Calculated properties

## CaGe (Cmcm), +1.5% biaxial strain in the (001) plane
DFT-PBEsol results
frequency of the lowest Γ-point optical mode (negative values denote imaginary frequencies): 84.91 cm-1

## ZrPt3S3Se5 (Pm, #6)
r²SCAN+D3(BJ) results
frequency of the lowest Γ-point optical mode (negative values denote imaginary frequencies): 21.83 cm-1